Si36N22C28H54 model of a-SiCN:H at 39 at% H, reaction Si-C + HF → Si-F + H-C of one molecule with one Si-C bond, precursor complex at one representative site, r(Si–C) = 1.89 Å, first shell of attacked Si: 3 N + 1 C, of leaving C: 2 H + 2 Si, at 107°, 110° and 115° from the C–Si bond / r²SCAN+rVV10 (remark: the glass is a bond-switching model) / Si–C distance (attacked atom to leaving atom) 1.88 Å / distance between the attacked Si and the F of the molecule 3.12 Å / internuclear distance r from the transferred H to the F of the attacking molecule 0.99 Å / internuclear distance r from the migrating H to the leaving-group C 2.81 Å
gaseous SiCl3(OtBu)⁺, doublet, cation of: (tert-butoxy)trichlorosilane / ωB97X-D3(BJ) / largest chlorine–silicon–oxygen bond angle 108 °
stepped (0001) surface of 4H-SiC (bilayer step height), all other surface sites capped by H, reaction CH3* + H* → CH2* + H2(g) (elimination from an adsorbed fragment; the group's H leaves with the other site's H) at an atom of a step's edge and the lower terrace's nearest (C-CH3 and Si-H), lateral cell area of 2.62 nm² / transition-state theory on rev-vdW-DF2//r²SCAN+rVV10 (remark: not checked against measurements) / common logarithm of the reaction rate constant over the barrier (s⁻¹) at T = 1100 °C 1.6 / common logarithm of the reaction rate constant over the barrier (s⁻¹) at T = 1350 °C 3.4 / common logarithm of the reaction rate constant over the barrier (s⁻¹) at T = 1600 °C 4.7
(101) surface of α-cristobalite SiO2 with 4.9 Q³ silanols/nm², band of the symmetric Si-Cl stretch of Cl bonded to Si (mixed with the skeletal bend at Si bonded to C, two Cl and O; one mode per cell) at the reacting site after the step O-H* + Si(nPr)Cl3 → O-Si(nPr)Cl2* + HCl, A_cell = 1.6 nm² / PBEsol (remark: not checked against measurements; the product may have lower forms; rough, from few k-points) / total in-plane IR intensity per cell (both components added) 110 km/mol
amorphous Si3N4 with 4.3 NH2 and 4.3 NH per nm², reaction Ru(PhEt)(Et-chd) → Ru(PhEt)* + Et-chd (Ru(PhEt)(Et-chd) = (1-ethyl-1,4-cyclohexadiene)(ethylbenzene)ruthenium), 1.16 nm² cell, gas at 10 Pa / transition-state theory on r²SCAN+rVV10 (remark: not checked against measurements; its edge-sharing tetrahedra may be unusually reactive; one patch of a glass that a learned potential made; the slab has a lower form) / Arrhenius desorption energy E_des of the gaseous product, T = 250 °C 0.46 eV / log10 of the pre-exponential factor for product desorption in s⁻¹ at 250 °C 16.3 / log10[k_des(product) (s⁻¹)] at 250 °C 11.9
gas-phase dissociation ZrF4(NCMe) → ZrF3(NCMe) + F, NCMe: acetonitrile / PBE0-D3(BJ)//ωB97X-D3(BJ) (remark: not checked against measurements) / ΔE_diss(0 K) 6.55 eV
HF on clean β-Mo2N(001), adsorbed as the whole molecule, 0.69 per square nanometre / r²SCAN+rVV10 (remark: this method missed its lab check; the surface is metastable, as it has a lower form) / E_slab+ads − E_slab − E_ads,free -0.54 eV
W(NtBu)2(NMe2)2 adsorbed on Mo(110), with half a layer of O in threefold hollows (2×1), adsorbed as the whole molecule, 0.55 per square nanometre / r²SCAN+rVV10 / distortion energy of the surface on adsorption 0.51 eV / adsorbate preparation energy 1.88 eV / adsorbate-surface interaction energy E_int at the adsorbed geometry -4.84 eV / ΔEc,nl on adsorption (nonlocal dispersion term) -1.39 eV
the gas-phase dissociative electron attachment e⁻ + Ga(allyl)3 → Ga(allyl)2 + allyl⁻ / PBE0-D3(BJ)//ωB97X-D3(BJ) (remark: not checked against measurements) / thermodynamic threshold (T = 0 K) 1.89 eV
hydroxylated m-ZrO2(-111), bridging OH coverage 4.5 nm⁻², reaction O-H* + Ru(EtCp)2 → O-Ru(EtCp)* + EtCpH (Ru(EtCp)2 = bis(ethylcyclopentadienyl)ruthenium) at a full inhibitor layer of acetic acid (bound by AcOH + OH* → C2H3O2* + H2O; 4.5 per nm²), less one molecule per cell,, at a gas pressure of 10 Pa, in a 1.33 nm² simulation cell / transition-state theory on ωB97M-V//r²SCAN+rVV10 (remark: not checked against measurements; with estimated vibrations) / common logarithm of the net per-site reaction rate in s⁻¹ at 150 °C, competition from other reactions ignored -28.1 / common logarithm of the net per-site reaction rate in s⁻¹ at 250 °C, competition from other reactions ignored -22.6 / common logarithm of the net per-site reaction rate in s⁻¹ at 350 °C, competition from other reactions ignored -19.3
InP (space group F-43m), in tension along [210], other stresses relaxed / RPBE (remark: the same calculation in r2SCAN missed its lab check) / theoretical tensile strength, taken at the first true-stress peak 10.8 GPa
InGaZnO4 (space group P2/m), F on O's site next to Li on Zn's site, Ga and Zn ordered in rows, charge +1, spin 1/2, on the O site with 3 In and 1 Zn at a mean 2.12 Å, about Cs symmetry, nucleus: O with 2 Ga at 1.91 to 2.09 Å and 2 Zn at 1.98 to 2.02 Å, 2.69 Å from the atom with the most spin, mean of 2 alike / PBEsol on HSE06 geometries / isotropic ¹⁷O hyperfine constant A_iso -0.11 MHz / ¹⁷O anisotropic hfi parameter (A∥ − a)/2 -5.97 MHz / ¹⁷O nuclear quadrupole coupling e²Qq/h -2.01 MHz / ∫(ρ↑ − ρ↓) dV over the atom's Voronoi cell 0.034 electrons
gaseous NbCl, name: niobium monochloride / binary-encounter-Bethe (BEB) theory on Hartree-Fock orbitals with an ωB97M-V threshold (remark: not checked against measurements; Hartree-Fock's electronic state may differ from DFT's) / total ionization cross section at an incident electron energy of 8 eV 0.155 Å² / total ionization cross section at an incident electron energy of 10 eV 0.688 Å² / total ionization cross section at an incident electron energy of 12 eV 1.44 Å² / total ionization cross section at an incident electron energy of 15 eV 3.09 Å² / total ionization cross section at an incident electron energy of 20 eV 5.31 Å² / total ionization cross section at an incident electron energy of 30 eV 7.65 Å²
gaseous NMe, name: methylnitrogen / ωB97M-V without VV10//ωB97X-D3(BJ) (remark: not checked against measurements) / average static electronic dipole polarizability 3.32 Å^3
polar Pca2₁ ZrO2 containing Sc on 6.25% of cation sites together with compensating O-site vacancies on 1.56% of O sites, uniform switching with polar-spacer interchange, (111) film, ε_biax = +1%, one quasirandom Zr30Sc2O63 cell / HSE06 on r²SCAN+rVV10 geometries / theoretical band gap (at the transition state) 5.35 eV
reaction Ti(N(CH3)2)2(C2H5)Cl* → Ti(N(CH3)2)2(C2H4)Cl* + H* on Al-terminated Al3Ti(110) / harmonic transition-state theory on optB88-vdW//rev-vdW-DF2 (remark: the same calculation in rev-vdW-DF2 missed its lab check on barriers; further bonds break past the saddle) / lg(k_fwd/s⁻¹) at 200 °C 8.2 / lg(k_fwd/s⁻¹) at 300 °C 8.9 / lg(k_fwd/s⁻¹) at 400 °C 9.5 / log10(k_rev/s⁻¹) at 300 °C, per site at unit coverages 11.9
gallium mononitride, substitutional Ag on the Ga site, total magnetic moment 3 μB for q = +1 and 2 μB for q = 0 / HISS + one-dimensional multiphonon theory with HSE06 coupling (remark: such values missed their lab check badly, and real capture can be far faster) / hole capture cross section by direct multiphonon emission at 300 K for the defect in charge state 0 2.1e-16 cm²
ferroelectric LiNbO3 (space group R3c), interstitial H / r²SCAN with HSE06 band edges + a polaron self-interaction correction (remark: a lower state may be missing; a charge may not be stable; the host's gap is unsure; not checked against measurements) / transition level ε(+/0) measured from the VBM 4.32 eV / transition level ε(+/0) measured down from the CBM 0.71 eV
the reaction CF2* → CF* + F* on Ru(0001) precovered with 3.9 C per nm², 1.02 nm² cell / r²SCAN+rVV10//rev-vdW-DF2 (remark: not checked against measurements; the search may have missed a lower arrangement of the layer) / reaction energy with each species adsorbed separately -0.67 eV
Al-terminated RuAl(100) slab with Sn substituted at one Al site 2.8 Å below the surface / RPBE on rescaled rev-vdW-DF2 geometries (remark: the same calculation in rev-vdW-DF2 missed its lab check on pure metals) / impurity formation energy E_form for Sn in place of Al, relative to the elemental solids α-Sn and Al 1.49 eV / segregation energy E_seg with respect to the same type of site at a depth of 5.8 Å (negative if this site is favoured) 0.06 eV
amorphous indium gallium zinc oxide (In:Ga:Zn = 2:2:1 in atomic ratio) with interstitial hydrogen, Δμ = 0 relative to ½H2, EF = CBM, sample 2 with 168 atoms / HSE06 (relaxed in HSE06) (remark: a learned potential made the glass; the activation energy is too high, to judge by measurements) / ΔEf(min) + ΔEm(long-range) for charge state +1 0.30 eV
the gas-phase dissociative ionization e⁻ + Lu(OH)3 → Lu(OH)2 + OH⁺ + 2 e⁻ / PBE0-D3(BJ)//ωB97X-D3(BJ) (remark: not checked against measurements) / thermodynamic threshold (T = 0 K) 17.88 eV
dissociative attachment (e + SbCl → Sb + Cl⁻, gas phase) / r²SCAN-D4//ωB97X-D3(BJ) (remark: not checked against measurements) / thermodynamic threshold (T = 0 K) -0.35 eV
amorphous fluorinated silicon oxide (SiOF) with 7 at.% fluorine (simulation cell Si36F8O68), one NH3 molecule, at the transition state in the bottleneck of one simulation cell, within a ring of 8 Si and 8 O, centered 1.71 Å from the nearest atom of the unperturbed glass, shortest contact H···O 2.15 Å / r²SCAN+rVV10 (remark: the glass is a bond-switching model; a lower path may be missing) / 7th largest harmonic wavenumber of the guest species with the host immobilized 440 cm^-1 / 8th largest harmonic wavenumber of the guest species with the host immobilized 390 cm^-1 / 9th largest harmonic wavenumber of the guest species with the host immobilized 310 cm^-1 / 10th largest harmonic wavenumber of the guest species with the host immobilized 280 cm^-1 / 11th largest harmonic wavenumber of the guest species with the host immobilized 230 cm^-1
tetragonal (P42/nmc) Hf0.5Zr0.5O2 with Be on 3.12% of the cation sites and compensating vacancies on 1.56% of the O sites, stress-free, one quasi-random Zr16Hf15BeO63 cell / LDA (remark: the same calculation in r2SCAN+rVV10 missed its lab check) / energy relative to the polar orthorhombic Pca2_1 phase 5.7 meV per formula unit
the reaction Hf(N(CH3)2)2N* → Hf(N(CH3)2)N* + N(CH3)2* on Hf/N-terminated HfN(100) / harmonic transition-state theory on rev-vdW-DF2 (remark: this method missed its lab check on barriers; the saddle has no imaginary mode on a rigid slab; the program warned about an electronic state) / lg(k_fwd/s⁻¹) at 200 °C -1.6 / lg(k_fwd/s⁻¹) at 300 °C 0.9 / lg(k_fwd/s⁻¹) at 400 °C 2.7
H abstraction from adsorbed cyclo[C(CH2CH3)(SiH)CHCHCHCH] giving adsorbed cyclo[C(CH2CH3)(Si)CHCHCHCH] and adsorbed H on Ni-terminated δ-Ni2Si(100) (b < a < c setting) / optB88-vdW//rev-vdW-DF2 (remark: not checked against measurements) / reaction energy with each species adsorbed separately -0.16 eV
ZrO2:(In,Ta) in the polar Pca2₁ phase, on 3.12% and 3.12% of cation sites respectively, zero stress, one Zr30InTaO64 special quasirandom structure (SQS) / r²SCAN+rVV10 / Born effective charge Z* of In (average) 3.73 e / Born effective charge Z* of Zr (average) 5.38 e / Born effective charge Z* of Ta (average) 6.31 e / Born effective charge Z* of O (average) -2.68 e
gaseous HfCpMe, name: (cyclopentadienyl)(methyl)hafnium / ωB97M-V//ωB97X-D3(BJ) (remark: spin-contaminated) / Hf 5d contribution to the orbital from which the electron is removed in vertical ionisation 52 % / Hf 6s contribution to the orbital from which the electron is removed in vertical ionisation 42 % / root-mean-square orbital radius r_rms of the electron removed by vertical ionization 1.8 Å
gas-phase dissociation MnMe(CO)3 → Mn(CO)3 + CH3 / r²SCAN-D4//ωB97X-D3(BJ) (remark: not checked against measurements; the double hybrid and the other functionals disagree; a ground state's spin is unsure) / ΔE_diss(0 K) 2.14 eV
decomposition of adsorbed Rh(cyclo[CCHCHCHCH])(CO)2 to adsorbed Rh(CO)2 and adsorbed cyclo[CCHCHCHCH] on the Al/Rh termination of RhAl(110) / harmonic transition-state theory on RPBE//rev-vdW-DF2 (remark: the barrier may be too low, as DFT didn't follow the whole path) / lg(k_fwd/s⁻¹) at 200 °C 5.8 / lg(k_fwd/s⁻¹) at 300 °C 7.2 / lg(k_fwd/s⁻¹) at 400 °C 8.3 / log10(k_rev/s⁻¹) at 300 °C, per site at unit coverages 6.1
H2 adsorbed on Si-terminated CoSi2(111) precovered with 2.0 Co(Cp) per nm², 1.49 nm² cell / rev-vdW-DF2 (remark: this method missed its lab check on clean surfaces) / chemisorption or physisorption energy (negative if bound) -0.10 eV